First-principles data

[r2SCAN+U and HSE06] SrCaMnGaO5 [C2]: elastic constant C46 = 1.3 GPa
[DFT (r2SCAN)] PtSiS [Pca2_1]: elastic constant C11 = 325 GPa, elastic constant C12 = 76.4 GPa, elastic constant C13 = 75.3 GPa, elastic constant C22 = 305 GPa, elastic constant C23 = 68.9 GPa, elastic constant C33 = 336 GPa
[r2SCAN+rVV10 and r2SCAN] MgInGaSe4 [I-4]: elastic constant C11 = 49.2 GPa, elastic constant C12 = 22.9 GPa, elastic constant C13 = 32.4 GPa, elastic constant C33 = 50.7 GPa, elastic constant C44 = 28.0 GPa, elastic constant C66 = 21.4 GPa
[r2SCAN+rVV10 and r2SCAN] BaAu2GeSe2S2 [C2]: elastic constant C11 = 43.5 GPa, elastic constant C12 = 28.5 GPa, elastic constant C13 = 28.4 GPa, elastic constant C22 = 82.7 GPa, elastic constant C23 = 26.6 GPa, elastic constant C33 = 37.2 GPa
[r2SCAN+rVV10 and r2SCAN] C10H10LiNO3 [C2]: elastic constant C11 = 28.6 GPa, elastic constant C12 = 15.6 GPa, elastic constant C13 = 11.6 GPa, elastic constant C22 = 25.5 GPa, elastic constant C23 = 7.6 GPa, elastic constant C33 = 21.7 GPa
[DFT (r2SCAN)] ZnBe3O4 [I-42m]: elastic constant C11 = 313 GPa, elastic constant C12 = 151 GPa, elastic constant C13 = 155 GPa, elastic constant C33 = 276 GPa, elastic constant C44 = 156 GPa, elastic constant C66 = 155 GPa
[DFT (r2SCAN)] indium tellurate [P321]: elastic constant C11 = 268 GPa, elastic constant C12 = 120 GPa, elastic constant C13 = 128 GPa, elastic constant C33 = 211 GPa, elastic constant C44 = 74.1 GPa, elastic constant C14 = 0.8 GPa
[r2SCAN+rVV10 and r2SCAN] TiGeTe4 [Cmc2_1]: elastic constant C44 = 19.9 GPa, elastic constant C55 = 24.2 GPa, elastic constant C66 = 13.8 GPa